Q: What does PBEsol on HSE06 geometries give for Ca at the Zr position complexed with H at an interstitial site in m-ZrO2 (charge state 0, total spin 1/2, approximate point group C1) (remark: this charge is never the stable one)?
A: The net spin on all the Ca atoms is 0.01 electrons, the net spin on all the H atoms is 0.00 electrons, the net spin on all the O atoms is 1.02 electrons and the net spin on all the Zr atoms is -0.03 electrons.

Q: What does HSE06 give for Cr at the Mg position in ordered Mg0.75Cd0.25Te (space group P-43m) (atomically ordered alloy, each species in equilibrium with its pure elemental phase) (remark: a hybrid suits this metal reservoir poorly; not checked against measurements)?
A: The formation energy with Fermi level in mid gap is 1.58 eV, the most stable charge with Fermi level in mid gap is 0.00 e, the formation energy with Fermi level at valence band top (charge +1) is 1.23 eV, the formation energy with Fermi level at valence band top (charge 0) is 1.58 eV and the formation energy with Fermi level at valence band top (charge -1) is 3.49 eV.